Calculated properties

formula	system	functional	remark	result
amorphous In-Ga-Zn oxide (In:Ga:Zn = 3:1:1)	O atom (bonded to 3 In and 1 Ga; 2.69 Å from the defect) at an O vacancy with one H 2.2 Å away (charge -1; as H on metal; the missing O was bonded to 4 In; the metals nearest to the vacant site are In at 1.8 Å, In at 2.0 Å, In at 2.4 Å, In at 2.6 Å and In at 3.7 Å)	HSE06 on r2SCAN geometries	such values missed their lab check; a learned potential made the glass; it may ionize in a larger cell; metals trap two of the electrons, and in HSE06 such forms are almost never as stable as charge +1	quadrupole coupling C_Q of ¹⁷O -3.51 MHz
amorphous In-Ga-O with In:Ga = 2:1	O atom (bonded to 4 In; 2.78 Å from the defect) at an O vacancy holding one H (charge -1; as H on metal; the missing O was bonded to 2 In and 1 Ga; nearest metals In at 1.6 Å, Ga at 1.8 Å, In at 2.2 Å, In at 3.5 Å and In at 3.5 Å)	HSE06 on r2SCAN geometries	such values missed their lab check; a learned potential made the glass; it may ionize in a larger cell; metals trap two of the electrons, and in HSE06 such forms are almost never as stable as charge +1; the sign means little, as η is near 1	quadrupole coupling C_Q of ¹⁷O 2.41 MHz
glassy Ga$_2$O$_3$	O atom (bonded to 3 Ga; 2.65 Å from the defect) (the lower in coupling of 2 such) at an O vacancy holding one H (charge +1; as H on metal; the missing O was bonded to 3 Ga; nearest metals Ga at 1.9 Å, Ga at 1.9 Å, Ga at 2.2 Å, Ga at 3.2 Å and Ga at 3.4 Å)	HSE06 on r2SCAN geometries	such values missed their lab check; a learned potential made the glass; the sign means little, as η is near 1	quadrupole coupling C_Q of ¹⁷O -4.69 MHz
amorphous In-Zn-O with In:Zn = 1:5	O atom (bonded to 4 Zn at 1.96 to 2.04 Å) (the lower in coupling of 2 such), non-defective cell, melt-quench realization 5	r²SCAN	such values missed their lab check; a learned potential made the glass; the sign means little, as η is near 1	quadrupole coupling C_Q of ¹⁷O -2.57 MHz; field-gradient asymmetry η 0.97
amorphous Ga-Zn-O with Ga:Zn = 1:1	O atom (bonded to 2 Ga and 1 Zn at 1.83 to 1.99 Å), non-defective cell, melt-quench realization 6	r²SCAN	such values missed their lab check; a learned potential made the glass	quadrupole coupling C_Q of ¹⁷O 5.91 MHz; field-gradient asymmetry η 0.30
amorphous In-Zn oxide (In:Zn = 1:2)	O atom (bonded to 1 In and 3 Zn; 2.99 Å from the defect) at an O vacancy (charge +2; the missing O was bonded to 2 In and 2 Zn; nearest metals Zn at 2.2 Å, In at 2.5 Å, Zn at 2.6 Å, In at 2.6 Å and Zn at 3.3 Å)	r²SCAN	such values missed their lab check; a learned potential made the glass	quadrupole coupling C_Q of ¹⁷O 2.98 MHz; field-gradient asymmetry η 0.54
amorphous In-Ga-Zn oxide (In:Ga:Zn = 5:1:6)	O atom (bonded to 2 In and 1 Zn; 2.71 Å from the defect) at an O vacancy holding one H (charge -1; as H on metal; the missing O was bonded to 2 In and 1 Ga; nearest metals Ga at 1.6 Å, In at 1.7 Å, In at 2.4 Å, Zn at 3.3 Å and Zn at 3.7 Å)	LAK on r2SCAN geometries	such values missed their lab check; a learned potential made the glass; it may ionize in a larger cell; metals trap two of the electrons, and in HSE06 such forms are almost never as stable as charge +1	quadrupole coupling C_Q of ¹⁷O 3.86 MHz
amorphous mixed oxide of indium, gallium and zinc in the atomic proportions 1:2:1	O atom (bonded to 1 In and 2 Ga; 2.89 Å from the defect) at an O vacancy holding one H (charge -1; as H on metal; the missing O was bonded to 2 In and 1 Ga; nearest metals Zn at 1.6 Å, Ga at 1.7 Å, In at 2.3 Å, In at 2.5 Å and In at 3.7 Å)	HSE06 on r2SCAN geometries	such values missed their lab check; a learned potential made the glass; metals trap two of the electrons, and in HSE06 such forms are almost never as stable as charge +1	quadrupole coupling C_Q of ¹⁷O 6.06 MHz
amorphous In-Zn-O with In:Zn = 5:1	O atom (bonded to 4 In; 3.21 Å from the defect) at an O vacancy holding two H (charge +2; as one H on metal and a hydroxyl; the missing O was bonded to 3 In; nearest metals In at 1.9 Å, In at 2.2 Å, In at 2.7 Å, In at 3.1 Å and In at 3.3 Å)	LAK on r2SCAN geometries	such values missed their lab check; a learned potential made the glass; the sign means little, as η is near 1	quadrupole coupling C_Q of ¹⁷O 2.46 MHz
amorphous In-Ga oxide (In:Ga = 1:2)	O atom (bonded to 1 In and 2 Ga at 1.82 to 2.05 Å), defect-free, quenched sample 8	r²SCAN	such values missed their lab check; a learned potential made the glass	quadrupole coupling C_Q of ¹⁷O 4.83 MHz; field-gradient asymmetry η 0.43
amorphous mixed oxide of indium, gallium and zinc in the atomic proportions 1:3:6	O atom (bonded to 1 Ga and 2 Zn at 1.80 to 2.00 Å), non-defective cell, melt-quench realization 6	r²SCAN	such values missed their lab check; a learned potential made the glass	quadrupole coupling C_Q of ¹⁷O 4.22 MHz; field-gradient asymmetry η 0.63
amorphous mixed oxide of indium, gallium and zinc in the atomic proportions 4:2:3	O atom (bonded to 2 In and 2 Zn; 3.34 Å from the defect) at an O vacancy with one H 2.2 Å away (charge -1; as H on metal; the missing O was bonded to 2 In and 2 Ga; the metals nearest to the vacant site are In at 1.5 Å, Zn at 1.7 Å, In at 2.3 Å, Ga at 2.8 Å and Ga at 3.7 Å)	r²SCAN	such values missed their lab check; a learned potential made the glass; metals trap two of the electrons, and in HSE06 such forms are almost never as stable as charge +1	quadrupole coupling C_Q of ¹⁷O -1.66 MHz; field-gradient asymmetry η 0.76
amorphous In-Zn-O with In:Zn = 2:1	O atom (bonded to 3 In; 3.74 Å from the defect) at an O vacancy (charge 0; the missing O was bonded to 3 In; nearest metals In at 1.7 Å, In at 2.3 Å, In at 2.5 Å, In at 3.0 Å and In at 3.2 Å)	r²SCAN	such values missed their lab check; a learned potential made the glass; the structure isn't a minimum in HSE06	quadrupole coupling C_Q of ¹⁷O 5.74 MHz; field-gradient asymmetry η 0.32
amorphous In-Ga-O with In:Ga = 1:1	O atom (bonded to 2 In and 1 Ga at 1.84 to 2.11 Å), non-defective cell, melt-quench realization 7	r²SCAN	such values missed their lab check; a learned potential made the glass	quadrupole coupling C_Q of ¹⁷O 4.16 MHz; field-gradient asymmetry η 0.74
amorphous mixed oxide of indium, gallium and zinc in the atomic proportions 3:1:2	O atom (neighbours Zn at 1.86 Å (which has 4 O), Zn at 1.95 Å (4 O), Zn at 1.99 Å (4 O), In at 2.45 Å (4 O); 3.61 Å from the defect) at an O vacancy with one H 2.1 Å away (charge -1; as H on metal; the missing O was bonded to 3 In; the metals nearest to the vacant site are In at 1.8 Å, In at 2.1 Å, In at 2.5 Å, In at 3.7 Å and In at 3.7 Å)	HSE06 on r2SCAN geometries	such values missed their lab check; a learned potential made the glass; the structure isn't a minimum in HSE06; it may ionize in a larger cell; metals trap two of the electrons, and in HSE06 such forms are almost never as stable as charge +1	quadrupole coupling C_Q of ¹⁷O 1.86 MHz; field-gradient asymmetry η 0.59
amorphous mixed oxide of indium, gallium and zinc in the atomic proportions 2:1:3	O atom (bonded to 1 In, 1 Ga and 2 Zn at 1.89 to 2.20 Å), non-defective cell, melt-quench realization 5	HSE06 on r2SCAN geometries	such values missed their lab check; a learned potential made the glass	quadrupole coupling C_Q of ¹⁷O 3.53 MHz
amorphous mixed oxide of indium, gallium and zinc in the atomic proportions 2:3:1	O atom (of a hydroxyl; neighbours Ga at 1.91 Å (which has 5 O), In at 2.37 Å (6 O); H at 0.974 Å; 0.97 Å from the defect) at interstitial H (charge +1; as a hydroxyl; nearest metals Ga at 2.3 Å, Ga at 2.6 Å, In at 2.6 Å, In at 3.0 Å and Ga at 3.0 Å)	HSE06 on r2SCAN geometries	such values missed their lab check; a learned potential made the glass; the sign means little, as η is near 1	quadrupole coupling C_Q of ¹⁷O 6.31 MHz; field-gradient asymmetry η 0.82
amorphous mixed oxide of indium, gallium and zinc in the atomic proportions 3:2:1	O atom (bonded to 3 In at 2.08 to 2.10 Å), non-defective cell, melt-quench realization 5	r²SCAN	such values missed their lab check; a learned potential made the glass	quadrupole coupling C_Q of ¹⁷O 4.70 MHz; field-gradient asymmetry η 0.02
amorphous In-Zn-O with In:Zn = 1:1	O atom (bonded to 3 In and 1 Zn; 3.56 Å from the defect) at interstitial H (charge +1; as a hydroxyl; nearest metals In at 2.6 Å, In at 2.7 Å, In at 2.8 Å, Zn at 3.0 Å and In at 3.1 Å)	LAK on r2SCAN geometries	such values missed their lab check; a learned potential made the glass	quadrupole coupling C_Q of ¹⁷O -1.95 MHz
amorphous mixed oxide of indium, gallium and zinc in the atomic proportions 1:4:1	O atom (bonded to 2 Ga and 1 Zn; 3.98 Å from the defect) at interstitial H (charge -1; as a hydroxyl; nearest metals Zn at 2.3 Å, Ga at 2.3 Å, In at 2.5 Å, Ga at 2.8 Å and Ga at 3.0 Å)	r²SCAN	such values missed their lab check; a learned potential made the glass; metals trap two of the electrons, and in HSE06 such forms are almost never as stable as charge +1	quadrupole coupling C_Q of ¹⁷O 4.23 MHz; field-gradient asymmetry η 0.28
amorphous In-Zn-O with In:Zn = 1:3	O atom (bonded to 1 In and 3 Zn; 2.66 Å from the defect) at an O vacancy with one H 3.9 Å away (charge -1; as H on metal; the missing O was bonded to 1 In and 3 Zn; the metals nearest to the vacant site are Zn at 1.5 Å, Zn at 1.7 Å, Zn at 1.8 Å, Zn at 2.6 Å and Zn at 2.9 Å)	r²SCAN	such values missed their lab check; a learned potential made the glass; metals trap two of the electrons, and in HSE06 such forms are almost never as stable as charge +1	quadrupole coupling C_Q of ¹⁷O -2.51 MHz; field-gradient asymmetry η 0.80
amorphous In-Ga-O with In:Ga = 1:5	O atom (bonded to 3 Ga; 3.48 Å from the defect) (the lower in coupling of 2 such) at an O vacancy (charge +2; the missing O was bonded to 3 Ga; nearest metals Ga at 2.2 Å, Ga at 2.6 Å, Ga at 2.9 Å, Ga at 3.1 Å and Ga at 3.1 Å)	r²SCAN	such values missed their lab check; a learned potential made the glass	quadrupole coupling C_Q of ¹⁷O 5.62 MHz; field-gradient asymmetry η 0.38
amorphous Ga-Zn-O with Ga:Zn = 1:5	O atom (bonded to 4 Zn; 3.85 Å from the defect) at an O vacancy holding one H (charge -1; as H on metal; the missing O was bonded to 1 Ga and 3 Zn; nearest metals Zn at 1.6 Å, Zn at 2.2 Å, Zn at 2.2 Å, Ga at 2.3 Å and Zn at 3.3 Å)	HSE06 on r2SCAN geometries	such values missed their lab check; a learned potential made the glass; it may ionize in a larger cell; metals trap two of the electrons, and in HSE06 such forms are almost never as stable as charge +1; the sign means little, as η is near 1	quadrupole coupling C_Q of ¹⁷O -1.88 MHz
amorphous InGaZnO4 of low density (4.75 g/cm³)	O atom (bonded to 2 In and 1 Zn; 3.00 Å from the defect) at two interstitial H from a split H2 (charge 0; as one H on metal and a hydroxyl; the metals nearest to either H are In at 1.7 Å, Zn at 2.4 Å, Zn at 2.4 Å, In at 2.8 Å and Zn at 3.4 Å)	r²SCAN	such values missed their lab check; a learned potential made the glass; the structure isn't a minimum in HSE06	quadrupole coupling C_Q of ¹⁷O 3.95 MHz; field-gradient asymmetry η 0.12
amorphous mixed oxide of indium, gallium and zinc in the atomic proportions 10:1:1	O atom (bonded to 4 In; 2.74 Å from the defect) at an O vacancy (charge 0; the missing O was bonded to 4 In; nearest metals In at 1.7 Å, In at 2.0 Å, In at 2.5 Å, In at 2.9 Å and Zn at 3.7 Å)	LAK on r2SCAN geometries	such values missed their lab check; a learned potential made the glass	quadrupole coupling C_Q of ¹⁷O 3.26 MHz
amorphous mixed oxide of indium, gallium and zinc in the atomic proportions 1:3:2	O atom (bonded to 1 In, 1 Ga and 1 Zn; 2.95 Å from the defect) at interstitial H (charge -1; as H on metal; nearest metals Zn at 1.7 Å, Zn at 1.7 Å, Ga at 2.6 Å, Ga at 3.0 Å and Zn at 3.6 Å)	r²SCAN	such values missed their lab check; a learned potential made the glass; usually not the lowest form at this charge	quadrupole coupling C_Q of ¹⁷O 5.53 MHz; field-gradient asymmetry η 0.39
glassy In$_2$O$_3$	O atom (bonded to 4 In; 3.57 Å from the defect) at interstitial H (charge -1; as a hydroxyl; nearest metals In at 2.5 Å, In at 2.6 Å, In at 2.8 Å, In at 2.9 Å and In at 3.0 Å)	LAK on r2SCAN geometries	such values missed their lab check; a learned potential made the glass; it may ionize in a larger cell; metals trap two of the electrons, and in HSE06 such forms are almost never as stable as charge +1; includes a lasting rearrangement of the glass	quadrupole coupling C_Q of ¹⁷O 1.05 MHz
amorphous Ga-Zn oxide (Ga:Zn = 1:2)	O atom (bonded to 3 Ga; 3.97 Å from the defect) at an O vacancy with one H 2.6 Å away (charge -1; as H on metal; the missing O was bonded to 4 Zn; the metals nearest to the vacant site are Zn at 1.5 Å, Zn at 1.6 Å, Zn at 1.8 Å, Zn at 2.1 Å and Zn at 3.5 Å)	HSE06 on r2SCAN geometries	such values missed their lab check; a learned potential made the glass; metals trap two of the electrons, and in HSE06 such forms are almost never as stable as charge +1	quadrupole coupling C_Q of ¹⁷O 5.04 MHz
amorphous mixed oxide of indium, gallium and zinc in the atomic proportions 1:1:4	O atom (bonded to 2 In and 2 Zn; 3.45 Å from the defect) at an O vacancy holding one H (charge +1; as H on metal; the missing O was bonded to 1 In and 3 Zn; nearest metals Zn at 1.8 Å, Zn at 1.8 Å, Zn at 2.0 Å, In at 2.4 Å and Ga at 3.6 Å)	HSE06 on r2SCAN geometries	such values missed their lab check; a learned potential made the glass; the sign means little, as η is near 1	quadrupole coupling C_Q of ¹⁷O -2.82 MHz
amorphous mixed oxide of indium, gallium and zinc in the atomic proportions 2:1:2	O atom (bonded to 1 In, 1 Ga and 1 Zn; 2.99 Å from the defect) at interstitial H (charge +1; as a hydroxyl; nearest metals Zn at 2.5 Å, Zn at 2.5 Å, Ga at 2.5 Å, In at 2.7 Å and In at 3.2 Å)	HSE06 on r2SCAN geometries	such values missed their lab check; a learned potential made the glass	quadrupole coupling C_Q of ¹⁷O 4.22 MHz
amorphous mixed oxide of indium, gallium and zinc in the atomic proportions 1:1:2	O atom (bonded to 1 In and 2 Ga; 2.96 Å from the defect) at interstitial H (charge +1; as a hydroxyl; nearest metals Zn at 2.4 Å, Zn at 2.6 Å, Ga at 2.6 Å, In at 2.8 Å and Ga at 2.8 Å)	LAK on r2SCAN geometries	such values missed their lab check; a learned potential made the glass	quadrupole coupling C_Q of ¹⁷O 4.34 MHz
amorphous Ga-Zn-O with Ga:Zn = 5:1	O atom (bonded to 2 Ga and 2 Zn at 1.90 to 2.10 Å), non-defective cell, melt-quench realization 8	HSE06 on r2SCAN geometries	such values missed their lab check; a learned potential made the glass	quadrupole coupling C_Q of ¹⁷O 2.23 MHz